Simulation summary

Calculations on gaseous Ag(C5Me5) with PBE0-D3(BJ) yield a dipole moment of 2.31 D, a HOMO level of -5.07 eV, a computed HOMO–LUMO gap of 2.79 eV, a zero-point energy (ZPE) of 577.9 kJ/mol, a standard molar entropy at 298 K of 491 J/(mol K) and a calculated harmonic wavenumber of the strongest IR absorption band of 3021 1/cm. Calculations on gaseous Cu4(hmds)4 (from the crystal with space group P2/c, 2 formula units per primitive cell) with rev-vdW-DF2 yield a dipole moment of 0.00 D, a mean Cu-N bond length of 1.913 Å and a mean bridged Cu-Cu distance of 2.641 Å. With PBE0-D3(BJ), we obtain for gaseous Ga(OH)3 a dipole moment of 0.01 D, a HOMO level of -9.06 eV, a computed HOMO–LUMO gap of 7.77 eV, a zero-point energy (ZPE) of 107.8 kJ/mol, a standard molar entropy at 298 K of 316 J/(mol K) and a calculated harmonic wavenumber of the strongest IR absorption band of 312 1/cm. With PBE0-D3(BJ), we obtain for gaseous Sb(vinyl)Cl2 a dipole moment of 3.34 D, a HOMO level of -7.75 eV, a computed HOMO–LUMO gap of 5.90 eV, a zero-point energy (ZPE) of 115.7 kJ/mol, a standard molar entropy at 298 K of 371 J/(mol K) and a calculated harmonic wavenumber of the strongest IR absorption band of 352 1/cm. With ωB97M-V without VV10//ωB97X-D3(BJ), we obtain for gaseous SnMe3(CH2SiMe3) (name: trimethyl(trimethylsilylmethyl)tin) a dipole moment of 0.15 D. Calculations on an isolated system of one neutral argon atom and one neutral osmium atom (positive sign corresponds to δ+ on Os, lowest electronic state obtained) with scalar-relativistic r²SCAN yield an electric dipole moment μ(r = 0.7 Å) of 0.86 D, an electric dipole moment μ(r = 0.8 Å) of 2.80 D, an electric dipole moment μ(r = 0.9 Å) of -0.03 D, an electric dipole moment μ(r = 1 Å) of -0.30 D, an electric dipole moment μ(r = 1.1 Å) of 0.44 D and an electric dipole moment μ(r = 1.2 Å) of 0.62 D. Calculations on an isolated system of one neutral argon atom and one neutral scandium atom (positive sign corresponds to δ+ on Sc, lowest electronic state obtained) with scalar-relativistic r²SCAN yield an electric dipole moment μ(r = 0.2 Å) of -0.72 D, an electric dipole moment μ(r = 0.25 Å) of -1.46 D, an electric dipole moment μ(r = 0.3 Å) of -0.20 D, an electric dipole moment μ(r = 0.35 Å) of -0.64 D, an electric dipole moment μ(r = 0.4 Å) of -0.76 D and an electric dipole moment μ(r = 0.45 Å) of 3.18 D. With scalar-relativistic r²SCAN, we obtain for an isolated pair of neutral Cu and Hf atoms (lowest electronic state found, positive if the Hf end is positive) an electric dipole moment μ(r = 0.8 Å) of 3.85 D, an electric dipole moment μ(r = 0.9 Å) of 3.99 D, an electric dipole moment μ(r = 1 Å) of 4.13 D, an electric dipole moment μ(r = 1.1 Å) of 4.12 D, an electric dipole moment μ(r = 1.2 Å) of 3.98 D and an electric dipole moment μ(r = 1.3 Å) of 3.83 D. Calculations on gaseous IrCp2 (name: bis(cyclopentadienyl)iridium) with ωB97M-V without VV10//ωB97X-D3(BJ) yield a dipole moment of 0.01 D. With PBE0-D3(BJ), we obtain for gaseous cyclo[C(CH3)CH2CH2CHCHCH] an electric dipole moment of 0.73 D, a HOMO energy of -5.91 eV, a computed HOMO-LUMO gap of 5.31 eV, a zero-point energy (ZPE) of 394.9 kJ/mol and a standard molar entropy at 298 K of 339 J/(mol K). With rev-vdW-DF2, we obtain for gaseous Hf(C5H5)3 (from the crystal with space group P63/m, 2 formula units per primitive cell) a dipole moment of 0.05 D and a mean Hf-C bond length of 2.554 Å. With ωB97M-V without VV10//ωB97X-D3(BJ), we obtain for gaseous AlClBr (name: bromochloroaluminium) a dipole moment of 1.64 D. With PBE0-D3(BJ), we obtain for gaseous Zr(NMe2)4(OH2) a dipole moment of 1.40 D, a HOMO level of -5.54 eV, a computed HOMO–LUMO gap of 5.11 eV, a zero-point energy (ZPE) of 917.2 kJ/mol, a standard molar entropy at 298 K of 672 J/(mol K) and a calculated harmonic wavenumber of the strongest IR absorption band of 2956 1/cm. With PBE0-D3(BJ), we obtain for gaseous Y(EtCp)3 a dipole moment of 0.98 D, a HOMO level of -5.44 eV, a computed HOMO–LUMO gap of 4.29 eV, a zero-point energy (ZPE) of 1104.5 kJ/mol, a standard molar entropy at 298 K of 660 J/(mol K) and a calculated harmonic wavenumber of the strongest IR absorption band of 786 1/cm. With ωB97X-D3(BJ), we obtain for gaseous RhHCl2 a dipole moment of 0.22 D. Calculations on gaseous ZrCl2(OH)2 (name: dichlorodihydroxozirconium) with ωB97M-V without VV10//ωB97X-D3(BJ) yield a dipole moment of 3.86 D. With ωB97X-D3(BJ), we obtain for gaseous Rh(CH2CHCHCH2)(NH2NH) a dipole moment of 2.40 D. With rev-vdW-DF2, we obtain for gaseous C3H9Cl3N2Si (SMILES CN(C)N(C)[Si](Cl)(Cl)Cl) (from the crystal with space group P21/c, 4 formula units per primitive cell) a dipole moment of 3.70 D, a smallest harmonic vibrational wavenumber ν̃_min of 42 1/cm, a mean Si-Cl bond length of 2.054 Å and a mean Si-N bond length of 1.692 Å. With ωB97X-D3(BJ), we obtain for gaseous Mo(OC6H5)(OH)F4 a dipole moment of 5.44 D. With scalar-relativistic r²SCAN, we obtain for an isolated pair of neutral Te and Os atoms (lowest electronic state found, positive if the Os end is positive) an electric dipole moment μ(r = 0.9 Å) of -3.36 D, an electric dipole moment μ(r = 1 Å) of -2.51 D, an electric dipole moment μ(r = 1.1 Å) of -1.67 D, an electric dipole moment μ(r = 1.2 Å) of -1.15 D, an electric dipole moment μ(r = 1.3 Å) of -1.74 D and an electric dipole moment μ(r = 1.4 Å) of -1.00 D. With scalar-relativistic r²SCAN, we obtain for an isolated pair of neutral Ne and Ca atoms (lowest electronic state found, positive if the Ca end is positive) an electric dipole moment μ(r = 2.6 Å) of -1.61 D, an electric dipole moment μ(r = 2.8 Å) of -1.35 D, an electric dipole moment μ(r = 3 Å) of -1.09 D, an electric dipole moment μ(r = 3.25 Å) of -0.78 D and an electric dipole moment μ(r = 3.5 Å) of -0.52 D. With PBE0-D3(BJ), we obtain for gaseous [ZnMeI]2 a dipole moment of 0.01 D, a HOMO level of -7.29 eV, a computed HOMO–LUMO gap of 6.37 eV, a zero-point energy (ZPE) of 190.5 kJ/mol, a standard molar entropy at 298 K of 501 J/(mol K) and a calculated harmonic wavenumber of the strongest IR absorption band of 714 1/cm. With scalar-relativistic r²SCAN, we obtain for an isolated system of one neutral zinc atom and one neutral ruthenium atom (positive sign corresponds to δ+ on Ru, lowest electronic state obtained) an electric dipole moment μ(r = 1.3 Å) of 2.90 D, an electric dipole moment μ(r = 1.4 Å) of 2.45 D, an electric dipole moment μ(r = 1.5 Å) of 1.91 D, an electric dipole moment μ(r = 1.6 Å) of 1.67 D, an electric dipole moment μ(r = 1.8 Å) of 1.25 D and an electric dipole moment μ(r = 2 Å) of 0.97 D. Calculations on gaseous BMe2(NSi2H6) (name: (disilylamino)dimethylborane) with ωB97M-V without VV10//ωB97X-D3(BJ) yield a dipole moment of 0.43 D. With ωB97M-V without VV10//ωB97X-D3(BJ), we obtain for gaseous RhCl2 (name: rhodium dichloride) a dipole moment of 0.00 D. With scalar-relativistic r²SCAN, we obtain for an isolated pair of neutral Si and La atoms (lowest electronic state found, positive if the La end is positive) an electric dipole moment μ(r = 2 Å) of 4.69 D and an electric dipole moment μ(r = 2.2 Å) of 5.76 D. With ωB97M-V without VV10//ωB97X-D3(BJ), we obtain for gaseous CrO2Cl(NH2) (name: amidochlorodioxochromium) a dipole moment of 3.80 D. Calculations on an isolated system of one neutral helium atom and one neutral gallium atom (positive sign corresponds to δ+ on Ga, lowest electronic state obtained) with scalar-relativistic r²SCAN yield an electric dipole moment μ(r = 2.2 Å) of -0.51 D, an electric dipole moment μ(r = 2.4 Å) of -0.34 D, an electric dipole moment μ(r = 2.6 Å) of -0.22 D and an electric dipole moment μ(r = 2.8 Å) of -0.14 D. Calculations on gaseous MoOCl(OEt) (name: chloro(ethoxo)oxomolybdenum) with ωB97M-V without VV10//ωB97X-D3(BJ) yield a dipole moment of 3.96 D. Calculations on gaseous [ZrMe4]2 with PBE0-D3(BJ) yield a dipole moment of 2.28 D, a HOMO level of -7.02 eV, a computed HOMO–LUMO gap of 5.64 eV, a zero-point energy (ZPE) of 723.4 kJ/mol, a standard molar entropy at 298 K of 659 J/(mol K) and a calculated harmonic wavenumber of the strongest IR absorption band of 533 1/cm. Calculations on gaseous NiCl2(thf) (name: dichloro(tetrahydrofuran)nickel) with ωB97M-V without VV10//ωB97X-D3(BJ) yield a dipole moment of 6.33 D. With ωB97M-V without VV10//ωB97X-D3(BJ), we obtain for gaseous ClF3 (name: chlorine trifluoride) a dipole moment of 0.64 D.